DFT results

a-Al₂O₃ with an OH site density of 7.2 sites/nm², reaction O-H* + Mo(NMe2)4 → O-Mo(NMe2)3* + HNMe2 (Mo(NMe2)4 = tetrakis(dimethylamido)molybdenum) at a full inhibitor layer of aniline (bound by aniline + OH* → C6H6N* + H2O; 4.5 per nm²), less one molecule per cell,, 1.11 nm² cell, gas at 10 Pa
functional: transition-state theory on optB88-vdW//r2SCAN+rVV10
remark: not checked against measurements; from a constrained structure, not a true saddle; one patch of a glass that a learned potential made; the slab has a lower form; with estimated vibrations
log k (base 10, k in s⁻¹) for the surface reaction from the adsorbed state at 250 °C: -40.4

a-TiO₂ with an OH site density of 4.1 sites/nm², reaction O-H* + HfCl4 → O-HfCl3* + HCl at a full inhibitor layer of butylphosphonic acid (bound by BuPO3H2 + OH* → PC4H10O3* + H2O; 3.4 per nm²), less one molecule per cell,, 1.46 nm² cell, gas at 10 Pa
functional: transition-state theory on optB88-vdW//r2SCAN+rVV10
remark: not checked against measurements; from a constrained structure, not a true saddle; one patch of a glass that a learned potential made; the products lie above the transition state; the reference layer relaxed to a lower form; with estimated vibrations
log k (base 10, k in s⁻¹) for the surface reaction from the adsorbed state at 250 °C: -5.1

a-SiO₂ with an OH site density of 4.1 sites/nm², reaction O-H* + MoCl5 → O-MoCl4* + HCl at a full inhibitor layer of pinacolborane (bound by HBpin + H* → BC6H12O2* + H2; 2.8 per nm²), 1.45 nm² cell, gas at 10 Pa
functional: transition-state theory on optB88-vdW//r2SCAN+rVV10
remark: not checked against measurements; one patch of a glass that a learned potential made; the reference layer relaxed to a lower form; the slab has a lower form; with estimated vibrations
log k (base 10, k in s⁻¹) for the surface reaction from the adsorbed state at 400 °C: -5.5

bare W(110), reaction Zr(NMe2)4 → Zr(NMe2)3* + NMe2* (Zr(NMe2)4 = tetrakis(dimethylamido)zirconium) at a full inhibitor layer of (dimethylamino)trimethylsilane (bound by SiMe3(NMe2) → SiC5H14N* + ½ H2; 2.0 per nm²), 1.48 nm² cell, gas at 10 Pa
functional: transition-state theory on optB88-vdW//r2SCAN+rVV10
remark: not checked against measurements; other bonds change too; the inhibitors move aside, over an unknown barrier; with estimated vibrations
log k (base 10, k in s⁻¹) for the surface reaction from the adsorbed state at 250 °C: -7.1

clean ruthenium (0001) surface, reaction [C11H19O2]* + HfCp(NMe2)3 → NMe2* + [C11H19O2]Hf(C5H5)(NMe2)2* (HfCp(NMe2)3 = (cyclopentadienyl)tris(dimethylamido)hafnium) at a full inhibitor layer of 2,2,6,6-tetramethyl-3,5-heptanedione (enol) (bound by Hthd → C11H19O2* + ½ H2; 1.9 per nm²), 1.57 nm² cell, gas at 10 Pa
functional: transition-state theory on rev-vdW-DF2//r2SCAN+rVV10
remark: not checked against measurements; from a constrained structure, not a true saddle; with estimated vibrations
log k (base 10, k in s⁻¹) for the surface reaction from the adsorbed state at 250 °C: -20.2

amorphous HfO2 with 6.7 OH per nm², reaction MoCl5 → MoCl4* + Cl* at a full inhibitor layer of butanethiol (bound by BuSH + OH* → C4H9S* + H2O; 3.3 per nm²), 1.19 nm² cell, gas at 10 Pa
functional: transition-state theory on rev-vdW-DF2//r2SCAN+rVV10
remark: not checked against measurements; from a constrained structure, not a true saddle; one patch of a glass that a learned potential made; with estimated vibrations
log k (base 10, k in s⁻¹) for the surface reaction from the adsorbed state at 400 °C: 3.7

Cl/Si(100)-(2×1) at one Cl per dimer atom, reaction Si2H6 → SiH2(SiH3)* + H* (opening one of the surface's Si-Si bonds), 1.18 nm² cell, gas at 10 Pa
functional: transition-state theory on ωB97M-V//r2SCAN+rVV10
remark: r2SCAN+rVV10 missed its lab check on sticking probabilities; a higher saddle may lie on the way; a lower, reacted state exists; with estimated vibrations
log k (base 10, k in s⁻¹) for the surface reaction from the adsorbed state at 250 °C: -11.0

a-Si₃N₄ surface bearing 4.3 NH₂ groups and 4.3 NH groups per nm², reaction N-H* + HfCl4 → N-HfCl3* + HCl at a full inhibitor layer of trichloro(propyl)silane (bound by Si(nPr)Cl3 + H* → SiC3H7Cl2* + HCl; 2.6 per nm²), less one molecule per cell,, 1.16 nm² cell, gas at 10 Pa
functional: transition-state theory on ωB97M-V//r2SCAN+rVV10
remark: not checked against measurements; an unconfirmed saddle; its edge-sharing tetrahedra may be unusually reactive; one patch of a glass that a learned potential made; the slab has a lower form; with estimated vibrations
log k (base 10, k in s⁻¹) for the surface reaction from the adsorbed state at 250 °C: -0.4